{"formula": "[Bi(C₆H₅O₂)(H₂O)₇]²⁺ in aqueous solution", "case": "dodecahedral, singlet, ligand bound by 1 phenolic O, protonated at phenolic O; ligand, in any protonation state: catecholate", "xc": "B3LYP-D4/C-PCM with 12 explicit outer waters", "mean Bi–O bond length to the ligand's phenol group [angstrom]": 2.305, "average Bi–Ow bond distance [angstrom]": 2.579, "number of H-bonds donated by the solute to the outer waters": 12, "total number of HBs accepted from the outer solvating waters": 5}